Computed values

Q: What does r2SCAN (on a learned potential's structures, which DFT didn't relax again where its forces were small, with any size correction from that potential's own relaxations) give for Rh2Ba3O9 (space group #167) (ion: Cu, by: interstitial, directions: 1) (remark: here with no correction for the supercell's size)?
A: The interstitial Cu migration barrier along the lowest-energy path is 2.05 eV.

Task: estimate the r2SCAN+U (on a learned potential's structures, which DFT didn't relax again where its forces were small, with any size correction from that potential's own relaxations) result for manganese(II) orthovanadate (Mn3V2O8) (space group #212) (ion: Cu, by: interstitial, directions: 1).
Answer: interstitial Cu migration barrier along the lowest-energy path 1.76 eV

Q: What does r2SCAN (on a learned potential's structures, which DFT didn't relax again where its forces were small, with any size correction from that potential's own relaxations) give for AlGa3O6 (space group #206) (ion: Cu, by: interstitial, directions: 1)?
A: The interstitial Cu migration barrier along the lowest-energy path is 1.42 eV.

Q: What does r2SCAN (on a learned potential's structures, which DFT didn't relax again where its forces were small, with any size correction from that potential's own relaxations) give for Ir2Ba3O9 (space group #167) (ion: Cu, by: interstitial, directions: 1) (remark: here with no correction for the supercell's size)?
A: The interstitial Cu migration barrier along the lowest-energy path is 1.06 eV.

Q: What does r2SCAN (on a learned potential's structures, which DFT didn't relax again where its forces were small, with any size correction from that potential's own relaxations) give for Y3AlO6 (space group Pnma) (ion: Cu, by: interstitial, directions: 1)?
A: The interstitial Cu migration barrier along the lowest-energy path is 2.01 eV.

Q: What does r2SCAN (on a learned potential's structures, which DFT didn't relax again where its forces were small, with any size correction from that potential's own relaxations) give for Al3CoO6 (space group #206) (ion: Cu, by: interstitial, directions: 1)?
A: The interstitial Cu migration barrier along the lowest-energy path is 1.50 eV.